{"formula": "half-Heusler NbIrGe", "sg": "F-43m", "xc": "HSE06 with spin-orbit coupling where it matters, at 300 K", "electron density-of-states effective mass (HSE06) [m₀]": 0.60}
{"formula": "orthorhombic HLiNd2O3", "sg": "Immm", "xc": "DFT-r2SCAN", "remark": "4f moments left out", "net magnetization [Bohr magnetons per atom]": 0.00}
{"formula": "rhombohedral PtSSn", "sg": "R3", "xc": "DFT-HSE06", "theoretical smallest direct band-gap energy Eg,dir [eV]": 0.70}
{"formula": "Ba2InAsO6", "sg": "Fm-3m", "xc": "DFT-r2SCAN", "ρ [g/cm³]": 7.07, "energy relative to competing phases [meV/atom]": 130, "cohesive energy of the solid [eV/atom]": 4.91}
{"formula": "monoclinic Hf3N6NbTi2", "sg": "C2/m", "xc": "PBEsol with the coupling to phonons", "linear specific heat coefficient [mJ/(mol K²)]": 20.53}
{"formula": "CoNiH2", "sg": "Pmma", "xc": "DFT-r2SCAN", "incompressibility [GPa]": 194}
{"formula": "triclinic AgB2Cd2NaS6", "sg": "P1", "xc": "r2SCAN+rVV10", "ρ [g/cm³]": 3.99, "cohesive energy of the solid [eV/atom]": 3.81}
{"formula": "rhombohedral As8Ba3Ce4Sr", "sg": "R-3m", "case": "temperature: 300", "xc": "Boltzmann equation in PET-OMat, on a structure that the potential relaxed and DFT didn't", "κC/(κP + κC) at 300 K (phonon BTE, ML potential) [%]": 4.93, "four-phonon scattering fraction for heat-carrying phonons at 300 K (BTE, MLIP) [%]": 11.4, "κ-weighted median phonon MFP (MLIP, BTE, 300 K) [nm]": 30.7, "a-axis lattice thermal conductivity at 300 K (BTE, machine-learned potential) [W/m·K]": 4.74, "lattice thermal conductivity along the b axis at 300 K from the Boltzmann transport equation with a machine-learning potential [W/m·K]": 4.74, "lattice thermal conductivity along the c axis at 300 K (BTE, MLIP) [W/m·K]": 5.97}
{"formula": "orthorhombic AgCoNiO4", "sg": "Pna2_1", "xc": "HSEsol", "theoretical smallest direct band-gap energy Eg,dir [eV]": 2.35, "ρ [g/cm³]": 6.01, "energy relative to competing phases [meV/atom]": 90}
{"formula": "rhombohedral Ca2P5Th4", "sg": "R-3m", "xc": "DFT-r2SCAN", "minimum plasma energy over polarizations [eV]": 1.40, "median-to-maximum ratio of the plasma frequencies along the three principal axes": 1, "fraction of incident solar radiation absorbed by a flat surface [%]": 55, "visible light transmittance of a film 200 nm thick [%]": 1, "plasmonic quality factor −ε1/ε2 at 555 nm": 0.00, "R at 555 nm [%]": 24}
{"formula": "rhombohedral LiRu6Sb3SnTi4", "sg": "R3m", "xc": "r2SCAN+rVV10", "smallest principal value of the conduction-band effective mass tensor [m₀]": 0.84, "heaviest principal electron mass [m₀]": 1.05, "interband spacing to the next-higher band at the electron band edge [eV]": 0.21, "smallest vertical gap to the next band up among states near the conduction band edge [eV]": 0.10, "splitting between the spin-up and spin-down conduction band minima [eV]": 0.00, "hole effective mass in the lightest direction [m₀]": 0.47}
{"formula": "cubic ClMoS", "sg": "F-43m", "xc": "DFT-HSE06", "theoretical smallest direct band-gap energy Eg,dir [eV]": 1.86}